First-principles data

We ran HISS on hafnium tungsten vanadium selenide (Hf2WV2Se10) in P-3m1 and found that its magnetic moment is 0.19 Bohr magnetons per atom.

When magnesium tin oxide (Mg2SnO4) in C2/m is calculated with MACE-MPA-0 (machine-learned potential), the formation energy per atom is -2.35 eV atom⁻¹.

When ordered In0.5Ga0.5As in R-3m (biaxially strained by -0.75% in the (11-20) plane) is calculated with r²SCAN, the cell volume per atom is 20.8 Å3/atom.

When MoSn2S4Se2 in P-3m1 is calculated with rev-vdW-DF2, the calculated band gap is 0.00 eV.

When tin cadmium bromide (Sn2CdBr6) in P-31m is calculated with rev-vdW-DF2, the calculated direct gap Eg,dir is 2.172 eV.

We ran MACE-MPA-0 (machine-learned potential) on CsCa2BiO5 in Immm and found that its formation energy per atom is -2.06 eV atom⁻¹.

When yttrium cobalt germanide (YCo2Ge2) in I4/mmm is calculated with PBEsol+DMFT, the long-time d-shell moment in the paramagnet (maximum over sites) is 0.202 μ_B, the largest unscreened (instantaneous) d-shell local moment is 1.406 μ_B and the mass enhancement m*/m is 1.333.

We ran rev-vdW-DF2 on TaSn2S4Se2 in C2/m and found that its electronic DOS in a window of about ±0.2 eV centered on the Fermi energy is 0.232 states/eV per atom.

We ran PET-OMAD-S (machine-learned potential) on strontium tin selenide (SrSn2Se3) in Immm and found that its bulk modulus B0 is 47 GPa.

We ran AM05 on yttrium tantalum germanide (YTaGe) in P4/nmm (remark: doubtful: it includes the strain energy of another functional's geometry) and found that its formation energy per atom is -0.63 eV atom⁻¹.

We ran r2SCAN+rVV10 on intermetallic MnPt2PdCo2 in P4mm (remark: doubtful; without LO-TO splitting) and found that its highest-frequency Γ mode without LO–TO splitting is 267 cm⁻¹.

When Ti3AlC2 MAX phase (biaxially strained by -1% in the (11-20) plane) is calculated with r2SCAN+D3(BJ), the electronic DOS in a window of about ±0.4 eV centered on the Fermi energy is 0.288 states/eV per atom, the energy difference ΔE with respect to the unstrained lattice is 3.202 meV/atom and the average of the two in-plane principal stresses (tension taken as positive) is -4.172 GPa.

We ran BEEF-vdW on C3H9Br2ISe in C2/c and found that its calculated band gap is 2.39 eV.

When intermetallic WMnFeGa in P-42m is calculated with N12, the cell volume per atom is 12.3 Å3/atom.

We ran HISS on intermetallic Ni2AgIn4 in R-3m and found that its electronic DOS in a window of about ±0.2 eV centered on the Fermi energy is 0.333 states/eV per atom.

When PbZn3SSe3 in P3m1 (in the PbCd3SSe3 lattice) is calculated with MS0, the hole eff. mass (directional harmonic avg.) is 0.831 m₀.